{"compound": "GaAlSe3", "space_group": "R-3", "method": "PBE+D3(BJ)", "remark": "doubtful: it includes the strain energy of another functional's geometry", "formation energy [eV per atom]": -0.61}
{"compound": "AgCuIn2Se4", "space_group": "I-4", "method": "SCAN", "remark": "doubtful: it includes the strain energy of another functional's geometry", "formation energy [eV per atom]": -0.48}
{"compound": "Ga3ScO6", "space_group": "Cm", "method": "MACE-MPA-0 (machine-learned potential)", "formation energy [eV per atom]": -2.43}
{"compound": "defect chalcopyrite cadmium gallium telluride", "method": "PET-OMAD-S (machine-learned potential)", "formation energy [eV per atom]": -0.32}
{"compound": "Nb2TiCN2", "space_group": "P-3m1", "method": "GGA-PBEsol", "formation energy [eV per atom]": -1.28}
{"compound": "CuAuZr2Si4", "space_group": "P-4m2", "method": "GGA-PBE", "remark": "doubtful: it includes the strain energy of another functional's geometry", "formation energy [eV per atom]": -0.49}
{"compound": "Zn3SeTe2", "space_group": "C2/m", "method": "GGA-PBEsol", "formation energy [eV per atom]": -0.23}
{"compound": "VTi2Hf2N5", "space_group": "C2/m", "method": "r²SCAN", "formation energy [eV per atom]": -1.83}
{"compound": "Al2GaInSc2N6", "space_group": "C2", "method": "GGA-PBE", "remark": "doubtful: it includes the strain energy of another functional's geometry", "formation energy [eV per atom]": -0.87}
{"compound": "NbZr4N5", "space_group": "I4/mmm", "method": "MACE-MPA-0 (machine-learned potential)", "formation energy [eV per atom]": -1.59}
{"compound": "Zr2TiHfO8", "space_group": "I-42m", "method": "GGA-PBE", "formation energy [eV per atom]": -3.36}
{"compound": "MoVN2", "space_group": "P3m1", "method": "AM05", "remark": "doubtful: it includes the strain energy of another functional's geometry", "formation energy [eV per atom]": -1.07}
{"compound": "ScFeO3", "space_group": "R-3", "method": "GGA-PBEsol", "remark": "doubtful: it includes the strain energy of another functional's geometry", "formation energy [eV per atom]": -2.58}
{"compound": "NbW3Se8", "space_group": "Pm", "method": "r²SCAN", "remark": "doubtful: it includes the strain energy of another functional's geometry", "formation energy [eV per atom]": -0.58}
{"compound": "Al2CoTa", "space_group": "P4/mmm", "method": "GGA-PBEsol", "formation energy [eV per atom]": -0.27}
{"compound": "SnGe5N8", "space_group": "R-3m", "method": "DFT-LDA", "formation energy [eV per atom]": -0.24}
{"compound": "In2CdSiO6", "space_group": "I4/m", "method": "DFT-LDA", "formation energy [eV per atom]": -1.80}
{"compound": "PbVS2", "space_group": "P63/mmc", "method": "GGA-PBEsol", "formation energy [eV per atom]": -0.83}
{"compound": "Ru2GeO", "space_group": "P-6m2", "method": "MACE-MPA-0 (machine-learned potential)", "formation energy [eV per atom]": -0.12}
{"compound": "SnSi5C4Ge2", "space_group": "P3m1", "method": "DFT-LDA", "remark": "doubtful: it includes the strain energy of another functional's geometry", "formation energy [eV per atom]": 0.37}
{"compound": "VZnSrF7", "space_group": "C2", "method": "PBE+U", "formation energy [eV per atom]": -3.32}
{"compound": "NiPd2AuSi4", "space_group": "Pm", "method": "r²SCAN", "remark": "doubtful: it includes the strain energy of another functional's geometry", "formation energy [eV per atom]": -0.29}
{"compound": "AgAuO", "space_group": "F-43m", "method": "GGA-PBE", "formation energy [eV per atom]": 0.45}
{"compound": "lanthanum lutetium oxide", "space_group": "R-3c", "method": "DFT-LDA", "formation energy [eV per atom]": -3.83}